DFT results

r2SCAN run on K2HgGeSe4 [I-42m], (100) face, film thickness 4.0 Å finished: γ_surf = 0.3 J/m^2
r2SCAN+D3(BJ)-ATM run on InGaAs2 [P-4m2], (100) surface, 18.7 Å film finished: ionization potential = 5.0 eV
SOGGA run on CaAu2Si2 [I4/mmm], neutral Au vacancy, 25-atom cell, from the pure elements finished: formation energy = 1.3 eV
PBEsol run on Zr2FeSi2 [P4/mbm], (100) face, film thickness 9.2 Å finished: density of states N(E) averaged over approximately EF ± 0.2 eV = 0.730 states/eV per atom
LDA run on Mg2Cr3GaS8 [R-3m] (remark: not the ground state) finished: highest spin moment of any atom = 2.857 μB
r2SCAN run on Mo2Ru5 [R-3m] finished: lattice parameter a = 2.713 Å, unit cell dimension c = 46.66 Å, D_calc = 11.68 g/cm³, nearest-neighbor distance averaged over all atoms = 2.692 Å, smallest interatomic separation = 2.673 Å
PBEsol run on TaNb14Mo [P4/mmm], neutral N interstitial, 32-atom cell, chemical potentials of the pure elements finished: formation energy = -2.7 eV
PBEsol run on ZrMoN2 [P-6m2], S at the N position (next to 3 Mo and 2 Zr), 1 out of 16 finished: ΔE_sub = 1.1 eV
HSE06 run on Ta4Mo, thin film exposing the (001) face, thickness ≈ 8 Å, indexed as {100} in the underlying cubic cell, Nb substituted for the outermost Ta finished: work function Φ = 3.9 eV
MACE-MPA-0 (machine-learned potential) run on Ta5TiFe2 [P-4m2] finished: formation energy = 0.0 eV atom⁻¹
r2SCAN run on Mg2Tl [P-62m], (10-10) face, film thickness 21.1 Å finished: density of states N(E) averaged over approximately EF ± 0.2 eV = 0.332 states/eV per atom
HSE06 run on RbK2SbBr6 [R3], Se substituting for Br (site 2 of 2), 1 in 18 finished: lattice parameter a = 8.160 Å, unit cell dimension c = 21.14 Å, mean dopant–nearest-neighbour distance = 2.479 Å, lattice volume change on a per-atom basis = -0.793 %
PBEsol run on LaAuSi [P-6m2] finished: calculated band gap = 0.0 eV
mBEEF run on Pd2AuSnSb [P3m1] finished: density of states N(E) averaged over approximately EF ± 0.4 eV = 0.384 states/eV per atom
PBEsol run on Co2Ag3Cu3 [R-3m], Ni at the Cu position (next to 6 Co and 6 Cu), Ni doping level: 8.33% (remark: doubtful: differences from other cells or methods may come from unequal k-meshes, smearings or other settings) finished: total spin moment ms of the cell = 13.87 μB
PET-MAD-S 1.6 (machine-learned potential) run on Hf5Rh4Cu [P4/mmm], (110) face, film thickness 9.2 Å finished: γ_surf = 1.7 J/m^2
AM05 run on Ag4HgGe2S7 [Cc] (remark: doubtful: it includes the strain energy of another functional's geometry) finished: formation energy = -0.2 eV atom⁻¹
r2SCAN run on Ga3AlN2As2 [Pm], neutral Li interstitial, 32-site supercell (remark: doubtful: a reported test of magnetic order or of stability may not show what is said of it) finished: maximum host-atom displacement = 1.613 Å
r2SCAN run on Si4C3Ge [Pmc2_1], neutral Ge-on-Si antisite defect (next to 2 C), 32-site supercell finished: average outward displacement of the defect's nearest neighbors = 0.066 Å, maximum host-atom displacement = 0.068 Å
PBEsol run on NpAsTe [P4/nmm], (100) face, film thickness 6.1 Å finished: density of states N(E) averaged over approximately EF ± 0.2 eV = 2.801 states/eV per atom, near-EF spin polarization = 91.87 %
PBEsol run on NaCuF3 [Pnma] (remark: doubtful: it relaxed to a cell whose proportions differ from the given one's by over 8%) finished: G_VRH = 27.63 GPa, polycrystalline Young's modulus (Hill) = 73.89 GPa, highest spin moment of any atom = 0.740 μB, VRH Poisson's ratio = 0.337, polycrystalline longitudinal elastic wave velocity vl = 5.206 km/s, speed of sound (shear waves, polycrystal) = 2.579 km/s
HSEsol run on CdZrF6 (cadmium hexafluorozirconate) [Fm-3m], (001) face, film thickness 12.7 Å finished: calculated band gap = 7.5 eV
r2SCAN run on Ba2HfOS3 [Immm], As substituting for S (next to 1 Hf), 1 in 15 finished: lattice parameter a = 4.135 Å, b-axis lattice constant = 5.060 Å, unit cell dimension c = 16.38 Å, mean dopant–nearest-neighbour distance = 2.737 Å, lattice volume change on a per-atom basis = 0.927 %
r2SCAN run on Ti6In2N [Fm-3m], (111) surface, 9.5 Å film finished: density of states N(E) averaged over approximately EF ± 0.2 eV = 1.193 states/eV per atom